Relaxed structures from a DFT study of Ta in place of Hf paired with N in place of O at the 180° domain wall on (100) in polar orthorhombic (Pca21) HfO2

They can include metastable forms and reference structures, such as a clean host or a free molecule. Learned potentials proposed many of the starting structures, and made any amorphous part.

The defect with the wall at one place (Hf63NO127Ta), relaxed in r2SCAN+rVV10:
192
Lattice="5.0433 5.0175 0 -5.0433 5.0175 0 -0.0796 -0.0986 41.7542" pbc="T T T"
Hf 0.083 4.92 0.166
Hf 0.083 9.937 0.166
O -2.807 5.769 0.612
O 2.236 5.769 0.612
O -1.256 3.395 1.258
O -1.256 8.413 1.258
O 1.264 3.585 1.363
O 1.264 8.603 1.363
O -0.487 0.777 1.946
O -0.487 5.795 1.946
Hf -2.42 4.877 2.434
Hf 2.624 4.877 2.434
Hf 0.054 2.555 2.775
Hf 0.054 7.572 2.775
O -3.097 6.613 3.244
O 1.947 6.613 3.244
O -1.184 3.931 3.853
O 3.859 3.931 3.853
O -3.712 3.915 3.98
O 1.332 3.915 3.98
O -0.605 1.575 4.532
O -0.605 6.592 4.532
Hf -2.452 2.549 5.038
Hf -2.452 7.567 5.038
Hf 0.072 4.876 5.387
Hf 0.072 9.894 5.387
O -3.127 5.853 5.886
O 1.916 5.853 5.886
O -1.192 3.504 6.447
O -1.192 8.522 6.447
O 1.329 3.507 6.596
O 1.329 8.524 6.596
O -0.606 0.835 7.152
O -0.606 5.853 7.152
Hf -2.452 4.878 7.654
Hf 2.592 4.878 7.654
Hf 0.071 2.549 8
Hf 0.071 7.567 8
O -3.125 6.594 8.504
O 1.919 6.594 8.504
O -1.193 3.918 9.059
O 3.851 3.918 9.059
O -3.715 3.924 9.201
O 1.328 3.924 9.201
O -0.594 1.582 9.784
O -0.594 6.599 9.784
Hf -2.452 2.551 10.269
Hf -2.452 7.569 10.269
Hf 0.076 4.875 10.613
Hf 0.076 9.893 10.613
O -3.098 5.827 11.098
O 1.946 5.827 11.098
O -1.202 3.529 11.676
O -1.202 8.546 11.676
O 1.318 3.483 11.786
O 1.318 8.5 11.786
O -0.505 0.791 12.451
O -0.505 5.808 12.452
Hf -2.461 4.889 12.875
Hf 2.582 4.889 12.875
Hf 0.096 2.568 13.206
Hf 0.096 7.586 13.207
O -2.829 6.732 13.6
O 2.214 6.732 13.6
O -1.3 3.793 14.344
O 3.743 3.792 14.344
O -3.821 4.129 14.344
O 1.222 4.129 14.343
O 0.23 1.714 15.087
O 0.23 6.732 15.087
Hf 2.347 2.568 15.48
Hf 2.347 7.586 15.48
Hf -0.139 4.889 15.811
Hf 4.905 4.89 15.812
O -2.094 5.809 16.236
O 2.949 5.809 16.236
O 1.125 3.483 16.9
O 1.126 8.5 16.902
O -1.398 3.529 17.011
O -1.398 8.547 17.011
O 0.498 0.809 17.589
O 0.498 5.827 17.589
Hf -2.675 4.875 18.075
Hf 2.368 4.875 18.073
Hf -0.147 2.552 18.418
Hf -0.147 7.57 18.416
O -2.002 6.598 18.904
O 3.038 6.599 18.904
O -3.926 3.925 19.491
O 1.116 3.925 19.484
O -1.407 3.917 19.629
O 3.636 3.916 19.629
O 0.527 1.575 20.179
O 0.529 6.599 20.181
Hf 2.373 2.549 20.686
Hf 2.374 7.565 20.688
Hf -0.145 4.886 21.031
Hf 4.899 4.874 21.03
O -1.992 5.855 21.538
O 3.057 5.852 21.536
O 1.115 3.509 22.083
O 1.12 8.521 22.11
O -1.406 3.512 22.238
O -1.406 8.527 22.25
O 0.546 0.837 22.778
O 0.528 5.855 22.793
Hf -2.666 4.884 23.306
Hf 2.373 4.875 23.308
Hf -0.152 2.54 23.617
Hf -0.138 7.584 23.663
O 3.044 6.605 24.125
O -1.982 6.594 24.159
O 1.119 3.871 24.692
O -1.397 3.917 24.848
O -3.928 3.95 24.75
O 3.653 3.933 24.877
O 0.508 1.5 25.372
O 0.574 6.561 25.379
Hf -2.648 2.542 25.894
Hf 2.399 2.555 25.915
Hf -0.13 4.873 26.253
Ta 4.941 4.936 26.37
O 3.106 5.816 26.719
O -1.932 5.868 26.763
O 1.13 3.504 27.301
O 1.103 8.497 27.267
O -1.38 8.526 27.444
O -1.41 3.498 27.456
N 0.497 0.8 27.95
O 0.586 5.859 27.997
Hf -2.675 4.892 28.509
Hf 2.406 4.872 28.532
Hf -0.139 2.544 28.864
Hf -0.128 7.549 28.87
O -1.964 6.585 29.374
O 3.049 6.594 29.369
O -3.915 3.901 29.915
O 1.136 3.922 29.919
O -1.399 3.916 30.095
O 3.652 3.912 30.078
O 0.552 1.569 30.63
O 0.544 6.581 30.625
Hf -2.656 2.549 31.139
Hf 2.387 2.545 31.14
Hf -0.137 4.872 31.479
Hf 4.911 4.878 31.478
O -1.973 5.857 31.997
O 3.074 5.854 31.99
O 1.126 3.506 32.537
O 1.125 8.526 32.534
O -1.397 3.506 32.703
O -1.395 8.523 32.695
O 0.547 0.837 33.243
O 0.551 5.857 33.242
Hf -2.657 4.878 33.755
Hf 2.388 4.878 33.752
Hf -0.137 2.545 34.098
Hf -0.137 7.562 34.096
O -1.974 6.586 34.611
O 3.068 6.586 34.61
O -3.919 3.913 35.152
O 1.125 3.915 35.152
O -1.397 3.92 35.31
O 3.647 3.92 35.308
O 0.544 1.568 35.866
O 0.542 6.586 35.866
Hf -2.66 2.547 36.367
Hf 2.384 2.549 36.367
Hf -0.136 4.875 36.715
Hf 4.907 4.875 36.714
O -1.981 5.851 37.225
O 3.062 5.851 37.225
O 1.123 3.511 37.772
O 1.123 8.529 37.772
O -1.405 3.494 37.903
O -1.405 8.512 37.902
O 0.509 0.812 38.509
O 0.51 5.83 38.509
Hf -2.642 4.87 38.979
Hf 2.401 4.87 38.979
Hf -0.169 2.548 39.32
Hf -0.169 7.565 39.32
O -2.1 6.647 39.809
O 2.943 6.647 39.809
O -3.853 3.84 40.39
O 1.19 3.84 40.39
O -1.333 4.029 40.498
O 3.71 4.029 40.498
O 0.22 1.656 41.143
O 0.22 6.673 41.143
Hf -2.672 2.505 41.588
Hf 2.371 2.505 41.588

The defect with the wall at one place (Hf63NO127Ta), relaxed in r2SCAN+rVV10:
192
Lattice="5.0433 5.0175 0 -5.0433 5.0175 0 -0.0796 -0.0986 41.7542" pbc="T T T"
Hf -4.944 4.927 0.165
Hf 0.099 4.927 0.165
O -2.792 5.776 0.612
O 2.251 5.776 0.612
O -1.239 3.402 1.257
O -1.239 8.42 1.257
O 1.28 3.592 1.364
O 1.28 8.61 1.364
O -0.472 0.785 1.945
O -0.471 5.803 1.945
Hf -2.402 4.883 2.434
Hf 2.641 4.883 2.434
Hf 0.071 2.561 2.774
Hf 0.071 7.579 2.775
O -3.081 6.619 3.245
O 1.963 6.619 3.245
O -1.166 3.937 3.852
O 3.877 3.938 3.853
O -3.693 3.92 3.982
O 1.35 3.921 3.982
O -0.589 1.58 4.529
O -0.589 6.598 4.53
Hf -2.433 2.556 5.038
Hf -2.434 7.574 5.038
Hf 0.091 4.883 5.386
Hf 0.091 9.901 5.386
O -3.112 5.863 5.889
O 1.932 5.863 5.889
O -1.172 3.511 6.445
O -1.172 8.528 6.447
O 1.35 3.517 6.6
O 1.35 8.534 6.6
O -0.593 0.844 7.144
O -0.593 5.862 7.144
Hf -2.431 4.885 7.656
Hf 2.611 4.885 7.657
Hf 0.088 2.555 8
Hf 0.088 7.573 7.998
O -3.115 6.593 8.512
O 1.925 6.592 8.512
O -1.172 3.926 9.055
O 3.871 3.926 9.062
O -3.693 3.922 9.216
O 1.35 3.924 9.215
O -0.594 1.574 9.757
O -0.596 6.598 9.759
Hf -2.432 2.554 10.272
Hf -2.434 7.569 10.274
Hf 0.089 4.893 10.615
Hf 0.088 9.898 10.614
O -3.12 5.861 11.128
O 1.929 5.864 11.13
O -1.171 3.518 11.664
O -1.175 8.53 11.69
O 1.35 3.518 11.824
O 1.35 8.533 11.836
O -0.605 0.846 12.361
O -0.587 5.864 12.376
Hf -2.43 4.882 12.894
Hf 2.609 4.891 12.891
Hf 0.096 2.546 13.202
Hf 0.083 7.589 13.248
O -3.101 6.611 13.712
O 1.925 6.6 13.746
O -1.174 3.876 14.277
O 3.873 3.955 14.334
O 1.341 3.923 14.433
O -3.709 3.94 14.463
O -0.562 1.505 14.957
O -0.63 6.567 14.964
Hf -2.454 2.562 15.5
Hf -2.451 7.566 15.479
Hf 0.076 4.879 15.839
Ta -4.996 4.943 15.956
O -3.16 5.821 16.304
O 1.878 5.874 16.348
O -1.185 3.511 16.887
O -1.158 8.504 16.853
O 1.355 3.503 17.04
O 1.325 8.531 17.028
N -0.55 0.806 17.537
O -0.638 5.865 17.585
Hf -2.46 4.879 18.117
Hf 2.621 4.898 18.095
Hf 0.086 2.551 18.451
Hf 0.075 7.556 18.456
O -3.099 6.603 18.951
O 1.913 6.594 18.957
O -1.19 3.928 19.506
O 3.861 3.908 19.501
O -3.707 3.921 19.659
O 1.344 3.925 19.675
O -0.598 1.579 20.222
O -0.591 6.59 20.217
Hf -2.441 2.552 20.724
Hf -2.441 7.573 20.723
Hf -4.961 4.883 21.064
Hf 0.086 4.877 21.065
O -3.116 5.853 21.568
O 1.931 5.855 21.575
O -1.18 3.513 22.124
O -1.179 8.533 22.121
O 1.342 3.507 22.273
O 1.341 8.525 22.266
O -0.58 0.831 22.852
O -0.584 5.851 22.851
Hf -2.439 4.88 23.334
Hf 2.605 4.88 23.337
Hf 0.09 2.555 23.681
Hf 0.091 7.572 23.679
O -3.083 6.621 24.165
O 1.959 6.622 24.165
O -1.187 3.902 24.742
O 3.857 3.901 24.742
O -3.71 3.948 24.853
O 1.333 3.948 24.855
O -0.49 1.623 25.519
O -0.49 6.641 25.519
Hf -2.446 2.542 25.942
Hf -2.445 7.559 25.942
Hf -4.931 4.863 26.273
Hf 0.112 4.863 26.274
O -2.812 5.716 26.667
O 2.23 5.717 26.667
O 1.239 3.302 27.411
O -1.283 3.638 27.411
O 1.238 8.32 27.411
O -1.283 8.656 27.41
O 0.246 0.699 28.154
O 0.246 5.717 28.155
Hf -2.679 4.863 28.547
Hf 2.364 4.863 28.547
Hf -0.121 2.542 28.879
Hf -0.121 7.559 28.879
O -2.077 6.641 29.303
O 2.967 6.641 29.303
O -3.899 3.948 29.968
O 1.144 3.949 29.968
O -1.38 3.903 30.078
O 3.664 3.903 30.078
O 0.517 1.605 30.657
O 0.517 6.622 30.657
Hf -2.657 2.556 31.141
Hf 2.387 2.556 31.141
Hf -0.128 4.88 31.484
Hf 4.916 4.88 31.484
O -1.985 5.85 31.97
O 3.058 5.85 31.97
O 1.136 3.508 32.554
O 1.136 8.525 32.553
O -1.387 3.513 32.696
O -1.387 8.53 32.696
O 0.546 0.837 33.25
O 0.546 5.854 33.25
Hf -2.649 4.883 33.753
Hf 2.394 4.882 33.753
Hf -0.126 2.553 34.099
Hf -0.126 7.571 34.099
O -1.972 6.596 34.603
O 3.072 6.596 34.603
O -3.906 3.924 35.159
O 1.137 3.925 35.159
O -1.385 3.927 35.307
O 3.658 3.927 35.307
O 0.55 1.579 35.868
O 0.55 6.596 35.868
Hf -2.648 2.555 36.367
Hf 2.395 2.555 36.367
Hf -0.124 4.882 36.715
Hf 4.92 4.882 36.715
O -1.97 5.857 37.223
O 3.073 5.857 37.223
O 1.137 3.517 37.774
O 1.136 8.534 37.774
O -1.391 3.501 37.901
O -1.391 8.518 37.901
O 0.522 0.818 38.51
O 0.522 5.836 38.51
Hf -2.628 4.877 38.978
Hf 2.415 4.877 38.978
Hf -0.154 2.555 39.319
Hf -0.154 7.573 39.319
O -2.086 6.654 39.809
O 2.957 6.654 39.809
O -3.837 3.847 40.391
O 1.206 3.847 40.391
O -1.318 4.036 40.497
O 3.725 4.036 40.497
O 0.235 1.663 41.143
O 0.234 6.681 41.143
Hf -2.656 2.512 41.588
Hf 2.387 2.512 41.588

The defect with the wall at one place (Hf63NO127Ta), relaxed in r2SCAN+rVV10:
192
Lattice="5.0433 5.0175 0 -5.0433 5.0175 0 -0.0796 -0.0986 41.7542" pbc="T T T"
Hf 0.082 4.919 0.167
Hf 0.082 9.936 0.167
O -2.808 5.768 0.614
O 2.234 5.768 0.614
O -1.257 3.394 1.259
O -1.257 8.412 1.26
O 1.262 3.584 1.365
O 1.263 8.602 1.365
O -0.489 0.777 1.948
O -0.489 5.794 1.948
Hf -2.421 4.876 2.436
Hf 2.623 4.876 2.436
Hf 0.053 2.554 2.777
Hf 0.053 7.571 2.777
O -3.098 6.612 3.247
O 1.945 6.612 3.247
O -1.185 3.93 3.855
O 3.858 3.93 3.855
O -3.713 3.914 3.982
O 1.33 3.914 3.982
O -0.606 1.574 4.534
O -0.606 6.591 4.534
Hf -2.453 2.549 5.04
Hf -2.453 7.566 5.04
Hf 0.071 4.875 5.389
Hf 0.071 9.893 5.389
O -3.128 5.852 5.888
O 1.915 5.852 5.888
O -1.193 3.504 6.449
O -1.193 8.521 6.449
O 1.328 3.506 6.598
O 1.328 8.524 6.598
O -0.607 0.835 7.153
O -0.607 5.852 7.154
Hf -2.453 4.878 7.656
Hf 2.591 4.877 7.656
Hf 0.07 2.549 8.002
Hf 0.07 7.566 8.002
O -3.126 6.593 8.507
O 1.918 6.593 8.507
O -1.194 3.918 9.06
O 3.85 3.918 9.06
O -3.716 3.923 9.203
O 1.327 3.923 9.203
O -0.596 1.581 9.786
O -0.595 6.599 9.787
Hf -2.453 2.551 10.271
Hf -2.453 7.568 10.271
Hf 0.075 4.874 10.614
Hf 0.076 9.893 10.615
O -3.097 5.826 11.1
O 1.943 5.827 11.1
O -1.203 3.529 11.678
O -1.202 8.545 11.678
O 1.317 3.482 11.788
O 1.318 8.501 11.79
O -0.506 0.79 12.453
O -0.507 5.808 12.455
Hf -2.461 4.888 12.879
Hf 2.582 4.888 12.876
Hf 0.093 2.568 13.209
Hf 0.097 7.585 13.207
O -2.832 6.729 13.603
O 2.215 6.731 13.602
O -1.301 3.793 14.345
O 3.743 3.789 14.343
O 1.221 4.129 14.343
O -3.821 4.127 14.351
O 0.223 1.711 15.087
O 0.232 6.738 15.091
Hf 2.348 2.568 15.48
Hf 2.346 7.582 15.484
Hf -0.138 4.896 15.813
Hf 4.903 4.884 15.812
O -2.094 5.81 16.24
O 2.947 5.802 16.236
O 1.124 3.485 16.894
O 1.129 8.496 16.922
O -1.399 3.531 17.003
O -1.398 8.545 17.016
O 0.507 0.807 17.577
O 0.49 5.825 17.593
Hf -2.674 4.88 18.077
Hf 2.365 4.869 18.081
Hf -0.154 2.542 18.389
Hf -0.141 7.585 18.437
O -2.002 6.605 18.906
O 3.025 6.615 18.871
O 1.118 3.876 19.477
O -3.929 3.957 19.536
O -1.399 3.914 19.616
O 3.652 3.931 19.646
O 0.495 1.507 20.147
O 0.564 6.568 20.155
Hf 2.395 2.555 20.684
Hf 2.392 7.559 20.663
Hf -0.13 4.87 21.024
Ta 4.941 4.933 21.139
O 3.101 5.813 21.481
O -1.939 5.864 21.525
O 1.105 8.492 22.043
O 1.131 3.5 22.076
O -1.409 3.497 22.225
O -1.379 8.524 22.212
N 0.494 0.796 22.721
O 0.582 5.854 22.768
Hf -2.676 4.89 23.278
Hf 2.406 4.871 23.301
Hf -0.138 2.542 23.634
Hf -0.127 7.547 23.639
O -1.964 6.583 24.141
O 3.047 6.593 24.136
O -3.913 3.901 24.686
O 1.138 3.922 24.69
O 3.653 3.91 24.847
O -1.397 3.913 24.865
O 0.553 1.569 25.398
O 0.544 6.58 25.393
Hf -2.656 2.547 25.908
Hf 2.388 2.543 25.909
Hf -0.135 4.87 26.247
Hf 4.912 4.877 26.247
O -1.971 5.856 26.766
O 3.077 5.854 26.759
O 1.127 3.504 27.306
O 1.127 8.525 27.303
O -1.395 3.507 27.474
O -1.394 8.524 27.466
O 0.551 0.836 28.009
O 0.556 5.856 28.008
Hf -2.656 4.877 28.525
Hf 2.388 4.877 28.522
Hf -0.134 2.543 28.866
Hf -0.134 7.56 28.864
O -1.968 6.582 29.382
O 3.074 6.581 29.382
O -3.917 3.912 29.92
O 1.127 3.914 29.921
O -1.396 3.913 30.086
O 3.648 3.914 30.084
O 0.553 1.564 30.625
O 0.552 6.582 30.625
Hf -2.656 2.544 31.14
Hf 2.388 2.545 31.14
Hf -0.135 4.876 31.482
Hf 4.908 4.876 31.481
O -1.97 5.856 31.998
O 3.073 5.855 31.998
O 1.125 3.507 32.538
O 1.125 8.525 32.538
O -1.397 3.505 32.7
O -1.396 8.523 32.699
O 0.549 0.838 33.244
O 0.549 5.856 33.244
Hf -2.657 4.876 33.755
Hf 2.387 4.876 33.755
Hf -0.138 2.544 34.098
Hf -0.138 7.562 34.098
O -1.976 6.585 34.613
O 3.068 6.585 34.613
O -3.92 3.913 35.154
O 1.123 3.913 35.154
O -1.398 3.919 35.31
O 3.646 3.919 35.31
O 0.542 1.567 35.867
O 0.542 6.585 35.867
Hf -2.661 2.547 36.369
Hf 2.382 2.547 36.369
Hf -0.138 4.875 36.716
Hf 4.906 4.875 36.716
O -1.982 5.85 37.227
O 3.061 5.85 37.227
O 1.121 3.51 37.774
O 1.121 8.528 37.774
O -1.406 3.493 37.904
O -1.406 8.511 37.904
O 0.509 0.812 38.511
O 0.509 5.829 38.511
Hf -2.644 4.869 38.98
Hf 2.4 4.87 38.98
Hf -0.17 2.547 39.321
Hf -0.17 7.564 39.321
O -2.101 6.646 39.811
O 2.942 6.646 39.812
O -3.854 3.839 40.392
O 1.19 3.839 40.392
O -1.334 4.028 40.5
O 3.709 4.028 40.5
O 0.22 1.655 41.144
O 0.219 6.673 41.145
Hf -2.673 2.504 41.59
Hf 2.37 2.504 41.59

The defect with the wall at one place (Hf63NO127Ta), relaxed in r2SCAN+rVV10:
192
Lattice="5.0433 5.0175 0 -5.0433 5.0175 0 -0.0796 -0.0986 41.7542" pbc="T T T"
Hf 0.082 4.919 0.167
Hf 0.082 9.936 0.167
O -2.808 5.768 0.614
O 2.235 5.768 0.614
O -1.257 3.394 1.259
O -1.256 8.411 1.259
O 1.263 3.584 1.366
O 1.263 8.602 1.366
O -0.489 0.776 1.947
O -0.489 5.794 1.948
Hf -2.42 4.875 2.436
Hf 2.623 4.876 2.436
Hf 0.053 2.554 2.777
Hf 0.053 7.571 2.777
O -3.099 6.611 3.247
O 1.945 6.611 3.247
O -1.185 3.929 3.855
O 3.858 3.929 3.855
O -3.712 3.913 3.984
O 1.331 3.913 3.984
O -0.608 1.573 4.532
O -0.608 6.59 4.532
Hf -2.453 2.548 5.04
Hf -2.453 7.566 5.04
Hf 0.071 4.875 5.388
Hf 0.071 9.893 5.388
O -3.131 5.854 5.89
O 1.912 5.854 5.89
O -1.193 3.504 6.448
O -1.193 8.521 6.448
O 1.329 3.508 6.601
O 1.329 8.526 6.602
O -0.612 0.837 7.148
O -0.613 5.854 7.148
Hf -2.453 4.878 7.657
Hf 2.591 4.878 7.657
Hf 0.067 2.547 8.001
Hf 0.067 7.565 8.002
O -3.135 6.587 8.511
O 1.909 6.588 8.511
O -1.194 3.918 9.06
O 3.849 3.918 9.06
O -3.716 3.919 9.215
O 1.327 3.919 9.214
O -0.612 1.571 9.768
O -0.612 6.588 9.768
Hf -2.455 2.547 10.273
Hf -2.456 7.564 10.273
Hf 0.069 4.876 10.617
Hf 0.07 9.895 10.618
O -3.128 5.85 11.125
O 1.912 5.851 11.125
O -1.194 3.509 11.674
O -1.194 8.527 11.674
O 1.325 3.501 11.819
O 1.327 8.521 11.821
O -0.598 0.828 12.402
O -0.599 5.845 12.401
Hf -2.453 4.874 12.888
Hf 2.588 4.875 12.886
Hf 0.073 2.552 13.231
Hf 0.075 7.567 13.228
O -3.104 6.613 13.719
O 1.945 6.617 13.716
O -1.204 3.896 14.293
O 3.84 3.898 14.291
O -3.725 3.938 14.411
O 1.316 3.944 14.402
O -0.512 1.615 15.072
O -0.504 6.641 15.065
Hf -2.465 2.533 15.497
Hf -2.46 7.556 15.49
Hf 0.093 4.864 15.825
Hf 0.094 9.872 15.82
O -2.819 5.713 16.22
O 2.205 5.709 16.221
O 1.22 3.298 16.953
O -1.303 3.632 16.955
O 1.222 8.32 16.983
O -1.302 8.653 16.962
O 0.234 0.691 17.692
O 0.212 5.718 17.703
Hf 2.346 4.85 18.103
Hf -2.701 4.865 18.102
Hf -0.146 2.53 18.401
Hf -0.138 7.569 18.446
O 2.941 6.645 18.822
O -2.098 6.645 18.855
O 1.122 3.902 19.507
O -1.396 3.894 19.613
O 3.657 3.909 19.641
O -3.924 3.983 19.574
O 0.466 1.534 20.174
O 0.536 6.592 20.18
Hf 2.387 2.557 20.688
Hf 2.386 7.56 20.666
Hf -0.134 4.867 21.026
Ta 4.938 4.93 21.141
O 3.088 5.804 21.465
O -1.954 5.855 21.506
O 1.131 3.496 22.087
O 1.107 8.486 22.057
O -1.409 3.498 22.225
O -1.379 8.525 22.211
N 0.486 0.789 22.726
O 0.574 5.848 22.772
Hf -2.679 4.888 23.278
Hf 2.403 4.87 23.301
Hf -0.139 2.542 23.635
Hf -0.126 7.548 23.641
O -1.969 6.585 24.135
O 3.041 6.595 24.132
O -3.912 3.904 24.691
O 1.139 3.924 24.694
O 3.653 3.91 24.846
O -1.397 3.913 24.864
O 0.55 1.571 25.4
O 0.542 6.582 25.395
Hf -2.656 2.548 25.909
Hf 2.388 2.543 25.908
Hf -0.134 4.87 26.248
Hf 4.913 4.876 26.248
O -1.972 5.855 26.764
O 3.076 5.853 26.758
O 1.128 3.503 27.307
O 1.127 8.524 27.305
O -1.395 3.507 27.474
O -1.394 8.523 27.465
O 0.551 0.835 28.01
O 0.555 5.855 28.009
Hf -2.655 4.877 28.525
Hf 2.389 4.876 28.522
Hf -0.133 2.543 28.866
Hf -0.133 7.56 28.864
O -1.968 6.582 29.382
O 3.074 6.581 29.381
O -3.917 3.913 29.921
O 1.127 3.914 29.921
O -1.395 3.913 30.087
O 3.648 3.914 30.084
O 0.553 1.564 30.626
O 0.552 6.582 30.625
Hf -2.656 2.543 31.14
Hf 2.388 2.545 31.14
Hf -0.134 4.876 31.482
Hf 4.909 4.876 31.481
O -1.97 5.855 31.998
O 3.073 5.854 31.998
O 1.126 3.507 32.538
O 1.125 8.524 32.538
O -1.396 3.505 32.7
O -1.396 8.522 32.699
O 0.549 0.838 33.244
O 0.55 5.856 33.244
Hf -2.656 4.876 33.755
Hf 2.387 4.876 33.756
Hf -0.138 2.544 34.099
Hf -0.138 7.562 34.099
O -1.975 6.585 34.613
O 3.068 6.585 34.613
O -3.92 3.913 35.155
O 1.124 3.913 35.155
O -1.397 3.919 35.311
O 3.646 3.919 35.31
O 0.543 1.567 35.867
O 0.542 6.585 35.867
Hf -2.661 2.547 36.369
Hf 2.382 2.547 36.369
Hf -0.137 4.874 36.717
Hf 4.906 4.874 36.717
O -1.981 5.85 37.227
O 3.062 5.85 37.227
O 1.122 3.51 37.774
O 1.122 8.528 37.774
O -1.406 3.493 37.904
O -1.406 8.51 37.904
O 0.509 0.812 38.511
O 0.509 5.829 38.511
Hf -2.643 4.869 38.981
Hf 2.4 4.869 38.981
Hf -0.17 2.547 39.321
Hf -0.17 7.564 39.321
O -2.101 6.646 39.812
O 2.943 6.646 39.812
O -3.853 3.839 40.392
O 1.19 3.839 40.392
O -1.334 4.028 40.5
O 3.709 4.028 40.5
O 0.22 1.655 41.144
O 0.22 6.672 41.145
Hf -2.673 2.504 41.59
Hf 2.37 2.504 41.59

The defect with the wall at one place (Hf63NO127Ta), relaxed in r2SCAN+rVV10:
192
Lattice="5.0433 5.0175 0 -5.0433 5.0175 0 -0.0796 -0.0986 41.7542" pbc="T T T"
Hf 0.084 4.919 0.167
Hf 0.084 9.937 0.167
O -2.808 5.769 0.613
O 2.236 5.769 0.613
O -1.255 3.396 1.259
O -1.255 8.413 1.259
O 1.264 3.585 1.365
O 1.264 8.603 1.365
O -0.488 0.778 1.946
O -0.488 5.796 1.947
Hf -2.419 4.878 2.435
Hf 2.624 4.878 2.435
Hf 0.054 2.555 2.776
Hf 0.054 7.573 2.776
O -3.098 6.613 3.247
O 1.945 6.613 3.246
O -1.184 3.932 3.854
O 3.86 3.932 3.854
O -3.711 3.915 3.983
O 1.332 3.915 3.983
O -0.608 1.575 4.531
O -0.608 6.593 4.531
Hf -2.452 2.551 5.04
Hf -2.452 7.569 5.04
Hf 0.071 4.878 5.387
Hf 0.071 9.896 5.387
O -3.132 5.858 5.89
O 1.911 5.858 5.89
O -1.193 3.507 6.447
O -1.193 8.525 6.447
O 1.33 3.512 6.602
O 1.33 8.53 6.602
O -0.614 0.841 7.145
O -0.614 5.858 7.145
Hf -2.453 4.883 7.657
Hf 2.591 4.882 7.657
Hf 0.066 2.551 8
Hf 0.066 7.569 8
O -3.139 6.59 8.512
O 1.905 6.59 8.512
O -1.194 3.922 9.058
O 3.849 3.922 9.058
O -3.716 3.921 9.217
O 1.327 3.922 9.217
O -0.619 1.574 9.761
O -0.618 6.591 9.761
Hf -2.456 2.552 10.273
Hf -2.456 7.569 10.273
Hf 0.065 4.883 10.615
Hf 0.066 9.901 10.616
O -3.139 5.861 11.129
O 1.902 5.862 11.129
O -1.196 3.515 11.673
O -1.195 8.532 11.672
O 1.325 3.512 11.829
O 1.325 8.531 11.832
O -0.616 0.845 12.38
O -0.617 5.861 12.382
Hf -2.457 4.885 12.889
Hf 2.585 4.884 12.887
Hf 0.065 2.556 13.231
Hf 0.068 7.57 13.231
O -3.138 6.596 13.742
O 1.911 6.598 13.742
O -1.197 3.924 14.289
O 3.847 3.922 14.285
O -3.716 3.922 14.441
O 1.321 3.932 14.435
O -0.608 1.586 15.01
O -0.603 6.605 15.014
Hf -2.456 2.555 15.506
Hf -2.458 7.575 15.501
Hf -4.972 4.882 15.84
Hf 0.068 4.887 15.848
O -3.105 5.84 16.336
O 1.923 5.84 16.34
O -1.207 3.541 16.906
O -1.205 8.548 16.903
O 1.315 3.493 17.016
O 1.318 8.525 17.044
O -0.524 0.795 17.647
O -0.542 5.834 17.692
Hf -2.479 4.909 18.127
Hf 2.592 4.883 18.107
Hf 0.067 2.572 18.415
Hf 0.109 7.593 18.452
O 2.225 6.743 18.815
O -2.905 6.726 18.86
O -1.306 3.808 19.562
O 3.751 3.772 19.567
O 1.218 4.098 19.572
O -3.839 4.163 19.658
O 0.051 1.621 20.247
O 0.269 6.709 20.305
Hf 2.392 2.588 20.708
Hf 2.379 7.564 20.7
Hf -0.12 4.883 21.043
Ta 4.917 4.938 21.151
O 2.963 5.736 21.437
O -2.034 5.825 21.451
O 1.148 3.456 22.112
O 1.136 8.45 22.105
O -1.387 3.513 22.222
O -1.355 8.542 22.206
N 0.471 0.768 22.734
O 0.536 5.806 22.814
Hf -2.678 4.878 23.274
Hf 2.397 4.861 23.314
Hf -0.135 2.538 23.639
Hf -0.115 7.547 23.647
O -1.98 6.593 24.116
O 3.031 6.599 24.118
O -3.907 3.908 24.708
O 1.14 3.916 24.708
O 3.658 3.903 24.846
O -1.393 3.908 24.862
O 0.545 1.567 25.403
O 0.541 6.583 25.404
Hf -2.652 2.546 25.911
Hf 2.39 2.536 25.907
Hf -0.131 4.864 26.251
Hf -0.126 9.886 26.252
O -1.974 5.846 26.759
O 3.074 5.846 26.754
O 1.132 3.495 27.311
O 1.132 8.515 27.313
O -1.391 3.502 27.474
O -1.39 8.517 27.465
O 0.552 0.829 28.013
O 0.554 5.847 28.013
Hf -2.652 4.871 28.527
Hf 2.392 4.871 28.521
Hf -0.129 2.539 28.868
Hf -0.13 7.555 28.866
O -1.967 6.579 29.381
O 3.076 6.578 29.38
O -3.913 3.91 29.924
O 1.131 3.91 29.924
O -1.392 3.909 30.086
O 3.652 3.91 30.083
O 0.555 1.561 30.627
O 0.554 6.579 30.627
Hf -2.653 2.54 31.141
Hf 2.391 2.541 31.141
Hf -0.131 4.872 31.483
Hf 4.912 4.872 31.482
O -1.968 5.851 31.998
O 3.075 5.851 31.998
O 1.129 3.503 32.539
O 1.128 8.521 32.539
O -1.393 3.502 32.7
O -1.393 8.519 32.699
O 0.551 0.834 33.245
O 0.552 5.852 33.245
Hf -2.654 4.873 33.756
Hf 2.39 4.873 33.756
Hf -0.135 2.542 34.099
Hf -0.135 7.559 34.099
O -1.973 6.583 34.613
O 3.07 6.583 34.613
O -3.917 3.911 35.155
O 1.126 3.911 35.155
O -1.395 3.917 35.31
O 3.648 3.917 35.31
O 0.544 1.566 35.868
O 0.544 6.583 35.868
Hf -2.659 2.545 36.369
Hf 2.385 2.546 36.369
Hf -0.135 4.873 36.717
Hf 4.908 4.873 36.717
O -1.979 5.849 37.227
O 3.064 5.849 37.227
O 1.124 3.509 37.774
O 1.124 8.527 37.774
O -1.404 3.492 37.904
O -1.404 8.51 37.904
O 0.511 0.811 38.511
O 0.511 5.828 38.511
Hf -2.642 4.869 38.981
Hf 2.402 4.869 38.98
Hf -0.168 2.546 39.321
Hf -0.168 7.564 39.321
O -2.099 6.646 39.811
O 2.944 6.646 39.811
O -3.852 3.839 40.392
O 1.191 3.839 40.392
O -1.333 4.028 40.499
O 3.711 4.028 40.499
O 0.221 1.656 41.145
O 0.221 6.673 41.145
Hf -2.672 2.505 41.59
Hf 2.372 2.505 41.59
